First-principles data

Crystal; Space group; Functional; Result
Ti10CrSb5; I422; r²SCAN; absolute local spin moment on Cr including SOC 2.58 Bohr magnetons
CdNpMoO6; P4_2nm; r2SCAN+U; "absolute local spin moment on Np including SOC 1.25 Bohr magnetons; absolute local spin moment on Mo including SOC 1.01 Bohr magnetons; total spin magnetic moment with spin-orbit coupling 2.93 μB per formula unit"
Rb2TlNpSe4; P2/m; r2SCAN+rVV10; absolute local spin moment on Np including SOC 3.22 Bohr magnetons
HgInUCl6; P-31c; r2SCAN+rVV10; absolute local spin moment on U including SOC 1.05 Bohr magnetons
Fe3Rh4Sn; P4/mmm; r²SCAN; "absolute local spin moment on Rh including SOC 0.21 Bohr magnetons; total spin magnetic moment with spin-orbit coupling 3.92 μB per formula unit"
Zn2NiTeO6; C2/c; r2SCAN+U; "absolute local spin moment on Ni including SOC 1.67 Bohr magnetons; total spin magnetic moment with spin-orbit coupling 2.00 μB per formula unit"
Bi6RuO12; P-1; r²SCAN; absolute local spin moment on Ru including SOC 1.04 Bohr magnetons
Ce6WO12; R-3; r2SCAN+U; "absolute local spin moment on Ce including SOC 0.78 Bohr magnetons; absolute local spin moment on W including SOC 0.43 Bohr magnetons; total spin magnetic moment with spin-orbit coupling 5.87 μB per formula unit"